2H-barium nickelate in P63/mmc, Al_Ni defect, 1 of 6 replaced; r2SCAN+rVV10; substitution energy: -3.8 eV
indium manganese vanadium fluoride InMnVF6 in P312, (11-20) surface plane, 5.5 Å thin film; r2SCAN; surface energy per unit area: 0.2 J/m^2